Simulation summary

V2Se3Te [P-6m2] by PBEsol+SOC -> total magnetic moment per atom 0.30 μ_B/atom
Ca4RuO6 [R-3c], -2.4% uniaxial strain along [0001] by TM -> total magnetic moment per atom 0.18 μ_B/atom
Fe2MnPd [Fm-3m], at 15 GPa by MS-PBEl -> total magnetic moment per atom 1.99 μ_B/atom
Rb2AuNiF6 [Fm-3m] by GGA-PBEsol -> total magnetic moment per atom 0.10 μ_B/atom
ZrNb2VN4 [P2/m], spins alternating (001) planes by r2SCAN meta-GGA -> total magnetic moment per atom 0.00 μ_B/atom
EuTi4Fe8 [I4/mmm] by PBE+U -> total magnetic moment per atom 0.22 μ_B/atom
Mn5Ga6 [Immm] by GGA-PBEsol -> total magnetic moment per atom 1.06 μ_B/atom
Co3Ni [P-6m2], -0.5% (0001) biaxial strain by DFT-LDA -> total magnetic moment per atom 1.29 μ_B/atom
C10H12Br2CuN4O2 [P-1], pressurized to 2 GPa by DFT-LDA -> total magnetic moment per atom 0.03 μ_B/atom
K2FeF5 [P4/mmm] by B1WC -> total magnetic moment per atom 0.00 μ_B/atom
MnPd3Co3Pt [P4mm], using the MnFe3Co3Pt cell parameters by GGA-PBEsol -> total magnetic moment per atom 1.14 μ_B/atom
CoCu6 [R-3m] by r2SCAN meta-GGA -> total magnetic moment per atom 0.25 μ_B/atom
Hf5Mn4Cu [P4/mmm], -2.4% uniaxial strain along [110] by SOGGA -> total magnetic moment per atom 0.20 μ_B/atom
MnFe14Si [Cmmm], +2.25% uniaxial strain along [100] by r2SCAN meta-GGA -> total magnetic moment per atom 2.27 μ_B/atom
L12 PtNi3 [Pm-3m], uniaxial [110] strain of +3% by r2SCAN meta-GGA -> total magnetic moment per atom 0.70 μ_B/atom [experimental value: unstrained PtNi3 (Cu3Au type, Pm-3m): saturation moment per atom = 0.415 μB (0 K, ordered state)]
GdNb2Al4 [I4/mmm] by GGA-PBEsol -> total magnetic moment per atom 1.03 μ_B/atom
Fe2Co2Cu5Au3 [Cm], -0.5% biaxial strain in the (001) plane by r2SCAN meta-GGA -> total magnetic moment per atom 0.83 μ_B/atom
Eu2Zn7Al [P-4m2] by PBEsol+SOC -> total magnetic moment per atom 1.37 μ_B/atom
Rh4Pt6Ni2CuAu3 [P1] by r2SCAN meta-GGA (remark: doubtful) -> total magnetic moment per atom 0.49 μ_B/atom
Ni6InO8 [Fm-3m] by GGA-PBEsol -> total magnetic moment per atom 0.04 μ_B/atom
RbVBr3 [P6_3/mmc] by HSE06 hybrid DFT -> total magnetic moment per atom 0.60 μ_B/atom
PdCrTe4 [P2/m] by r2SCAN meta-GGA -> total magnetic moment per atom 0.46 μ_B/atom
HfFe4Al8 [I4/mmm] by GGA-PBEsol -> total magnetic moment per atom 0.36 μ_B/atom
Mn2Co3Ge [P-3m1] by DFT-LDA -> total magnetic moment per atom 1.50 μ_B/atom